Q: What does r2SCAN give for FeIrRhGe (space group F-43m)?
A: The density of states within about 0.2 eV of the Fermi level is 1.179 states/eV per atom, the mean Fermi velocity is 2.249 10⁵ m/s, the spin polarisation near the Fermi level is -54.44 % and the largest spin moment on one atom is 3.250 μB.

Q: What does r2SCAN give for LiYSn2 (space group I4/mmm)?
A: The density of states within about 0.2 eV of the Fermi level is 0.313 states/eV per atom, the mean Fermi velocity is 6.849 10⁵ m/s, the Drude plasma energy (mean over directions) is 4.499 eV, the Drude plasma energy (in the basal plane) is 4.865 eV, the Drude plasma energy (along c) is 3.660 eV and the resistivity times mean free path, ρλ (mean over directions) is 19.90 10⁻¹⁶ Ω m².

Q: What does MS0 give for Ca2LaAlN (space group P4/mmm) (in the unit cell of Ca2LaInN)?
A: The density of states within about 0.2 eV of the Fermi level is 0.742 states/eV per atom.

Task: estimate the LDA result for Mg5Zn (space group P-62m).
Answer: density of states within about 0.2 eV of the Fermi level 0.353 states/eV per atom